compound; space group; case; theory; remark; result
Fe4Co8In3Ga; Pm-3m; -; PET-OMat-S (machine-learned potential); -; "isotropic aggregate VS 2.697 km/s; Debye temperature ΘD from the average sound velocity 383.6 K"
AsIn5NP3; R3m, #160; -; PET-OMat-S (machine-learned potential); -; softest optical mode frequency at q = 0 (negative if unstable) 35.12 cm⁻¹
AgS8Sc5; F-43m, #216; -; N12; -; formation energy -1.56 eV atom⁻¹
TaPdTe2; P21/c; -; vdW-DF3-opt2; doubtful: it includes the strain energy of another functional's geometry; formation energy -0.30 eV atom⁻¹
AlB6N7; C2, #5; neutral H in an interstitial position, relative to the pure elements, supercell of 56 atoms; r²SCAN; doubtful: the cell isn't fully relaxed; E_f 4.20 eV
H3Nb2Se6Ta; Cm, #8; -; r2SCAN+rVV10; doubtful: it includes the strain energy of another functional's geometry; formation energy -0.84 eV atom⁻¹
BiNa3(10-11); P-3c1, #165; film thickness 10.3 Å; HSE12s+SOC; -; ionization potential 3.17 eV
AsLa6P2Se3; C2/m, #12; neutral P antisite on the Se site (site 1 of 2), supercell size: 36 atoms; BEEF-vdW; -; density of electronic states g(E) within roughly 0.4 eV on either side of the Fermi level 0.441 states/eV per atom